Simulation summary

[r2SCAN+D3(BJ)] H6InGaN2F6 (space group Cm) (remark: doubtful: it includes the strain energy of another functional's geometry): formation energy referenced to the Aem2 phases of H3GaNF3 and H3InNF3 = -1.496 meV/atom